Formula; Space group; Method; Result
monoclinic FeMnSc2Si2C; Cm; r2SCAN; "EFG tensor eigenvalue V_zz for C -2.43 ×10²¹ V/m²; asymmetry parameter η of the C EFG tensor 0.56"
orthorhombic Ru3W; Pmmn; r2SCAN; "EFG tensor eigenvalue V_zz for W -5.67 ×10²¹ V/m²; asymmetry parameter η of the W EFG tensor 0.86"
monoclinic VGaI4; P2/m; r²SCAN+U+rVV10; "EFG tensor eigenvalue V_zz for Ga -0.65 ×10²¹ V/m²; asymmetry parameter η of the Ga EFG tensor 0.50; modulus of the gallium nuclear quadrupole coupling e²Qq/h 2.70 MHz; highest nuclear quadrupole resonance frequency of gallium 1.40 MHz; EFG tensor eigenvalue V_zz for V 0.43 ×10²¹ V/m²; asymmetry parameter η of the V EFG tensor 0.36"
cubic Rh7Dy4Ge6; Im-3m; r2SCAN; "EFG tensor eigenvalue V_zz for Ge 3.78 ×10²¹ V/m²; asymmetry parameter η of the Ge EFG tensor 0.00; modulus of the germanium nuclear quadrupole coupling e²Qq/h 17.9 MHz; highest nuclear quadrupole resonance frequency of germanium 2.98 MHz"
Li2CrO2F; P-3m1; r²SCAN+U; "EFG tensor eigenvalue V_zz for F -0.50 ×10²¹ V/m²; asymmetry parameter η of the F EFG tensor 0.20"
monoclinic KCN4HO5; Cc; r2SCAN; "EFG tensor eigenvalue V_zz for K -1.89 ×10²¹ V/m²; asymmetry parameter η of the K EFG tensor 0.74; modulus of the potassium nuclear quadrupole coupling e²Qq/h 2.76 MHz; highest nuclear quadrupole resonance frequency of potassium 1.50 MHz; EFG tensor eigenvalue V_zz for C 2.41 ×10²¹ V/m²; asymmetry parameter η of the C EFG tensor 0.97"
trigonal AlPbNaF6; P-31c; r2SCAN; "EFG tensor eigenvalue V_zz for Na 0.88 ×10²¹ V/m²; asymmetry parameter η of the Na EFG tensor 0.00; modulus of the sodium nuclear quadrupole coupling e²Qq/h 2.22 MHz; highest nuclear quadrupole resonance frequency of sodium 1.11 MHz; EFG tensor eigenvalue V_zz for Pb -1.52 ×10²¹ V/m²; asymmetry parameter η of the Pb EFG tensor 0.00"
hexagonal SnZnSc4N2; P-6m2; r2SCAN; "EFG tensor eigenvalue V_zz for N 0.18 ×10²¹ V/m²; asymmetry parameter η of the N EFG tensor 0.00; modulus of the nitrogen nuclear quadrupole coupling e²Qq/h 0.088 MHz; highest nuclear quadrupole resonance frequency of nitrogen 0.066 MHz"
orthorhombic BiAgTi6; Amm2; r2SCAN; "EFG tensor eigenvalue V_zz for Ag 2.60 ×10²¹ V/m²; asymmetry parameter η of the Ag EFG tensor 0.39; EFG tensor eigenvalue V_zz for Bi 8.93 ×10²¹ V/m²; asymmetry parameter η of the Bi EFG tensor 0.56; modulus of the bismuth nuclear quadrupole coupling e²Qq/h 91.2 MHz; highest nuclear quadrupole resonance frequency of bismuth 14.8 MHz"
orthorhombic BiAu5Ba6; Immm; r2SCAN; "EFG tensor eigenvalue V_zz for Bi -5.42 ×10²¹ V/m²; asymmetry parameter η of the Bi EFG tensor 0.59; modulus of the bismuth nuclear quadrupole coupling e²Qq/h 55.3 MHz; highest nuclear quadrupole resonance frequency of bismuth 8.96 MHz"
rhombohedral Zr4ScTe8; R-3m; r²SCAN+rVV10; "EFG tensor eigenvalue V_zz for Sc 1.02 ×10²¹ V/m²; asymmetry parameter η of the Sc EFG tensor 0.00; modulus of the scandium nuclear quadrupole coupling e²Qq/h 5.45 MHz; highest nuclear quadrupole resonance frequency of scandium 1.17 MHz"
NbWMo2; Immm; r2SCAN; "EFG tensor eigenvalue V_zz for Mo 0.77 ×10²¹ V/m²; asymmetry parameter η of the Mo EFG tensor 0.50; modulus of the molybdenum nuclear quadrupole coupling e²Qq/h 0.409 MHz; highest nuclear quadrupole resonance frequency of molybdenum 0.117 MHz"
hexagonal MnPuGe; P63/mmc; r2SCAN; "EFG tensor eigenvalue V_zz for Mn 6.35 ×10²¹ V/m²; asymmetry parameter η of the Mn EFG tensor 0.00; modulus of the manganese nuclear quadrupole coupling e²Qq/h 50.7 MHz; highest nuclear quadrupole resonance frequency of manganese 15.2 MHz; EFG tensor eigenvalue V_zz for Ge 5.88 ×10²¹ V/m²; asymmetry parameter η of the Ge EFG tensor 0.00"
TlVI4; P-1; r²SCAN+U+rVV10; "EFG tensor eigenvalue V_zz for Tl -10.4 ×10²¹ V/m²; asymmetry parameter η of the Tl EFG tensor 0.28; EFG tensor eigenvalue V_zz for V -5.74 ×10²¹ V/m²; asymmetry parameter η of the V EFG tensor 0.47; modulus of the vanadium nuclear quadrupole coupling e²Qq/h 7.22 MHz; highest nuclear quadrupole resonance frequency of vanadium 1.51 MHz"
hexagonal CdCuPr; P-62m; r2SCAN; "EFG tensor eigenvalue V_zz for Cd 0.92 ×10²¹ V/m²; asymmetry parameter η of the Cd EFG tensor 0.35"
cubic Cu4Tm2Rb3Br13; Pn-3; r²SCAN+rVV10; "EFG tensor eigenvalue V_zz for Rb 2.03 ×10²¹ V/m²; asymmetry parameter η of the Rb EFG tensor 0.78; modulus of the rubidium nuclear quadrupole coupling e²Qq/h 6.56 MHz; highest nuclear quadrupole resonance frequency of rubidium 3.60 MHz; EFG tensor eigenvalue V_zz for Cu 0.067 ×10²¹ V/m²; asymmetry parameter η of the Cu EFG tensor 0.00"